## Ge DB with three Ge back bonds near the nitrided-GeO₂/Ge(001) interface, in the germanium, 0.9 Å away from interface 2
HISS results
remark: one site in one model; the same calculation in HSE06 failed its lab check on Si and SiC
transition level above valence band of Ge (0/-1): 0.31 eV